Simulation summary

According to HSE, TiRhAu (space group #15) (with the lattice vectors of TiRhCu) has a calculated band gap of 0.00 eV.

According to HISS, ordered MgS0.8Te0.2 (space group #119) (ε_biax = +2% in the (001) plane, all other strains zero) has a calculated band gap of 2.89 eV.

According to PBEsol+DMFT, Ta4WMoRu2 (space group Amm2) has a calculated band gap of 0.00 eV.

At the BEEF-vdW level, Pb3Sn3Se2S4 (space group P1) shows a calculated band gap of 0.94 eV.

According to DD-PBE0, NaSrBi (space group #216) has a calculated band gap of 1.41 eV.

According to HSE, Li7TaO6 (space group #146) (biaxially strained by +2.4% in the (0001) plane) has a calculated band gap of 5.59 eV.

According to GGA-PBEsol, MnFe2Ge (space group #225) has a calculated band gap of 0.00 eV.

At the GW (G₀W₀@PBE) level, ordered BeHgS0.5Te1.5 (space group #25) shows a calculated band gap of 0.65 eV.

According to HSE, ordered Ge0.25Si0.75O2 (space group #12) has a calculated band gap of 6.12 eV.

At the r²SCAN level, RhCu (space group #141) shows a calculated band gap of 0.00 eV.

According to LDA, TaNiGa (space group #189) has a calculated band gap of 0.00 eV.

At the r2SCAN+rVV10 level, Sc2Ru3Sn (space group #12) shows a calculated band gap of 0.00 eV.